Computed values

| Compound | Symmetry | Theory | Energy relative to the composition-weighted average of NbP and TaP in their I41md forms [meV/atom] |
|---|---|---|---|
| Ta₃NbP₄ | C2, #5 | DFT (r2SCAN) | -1.347 |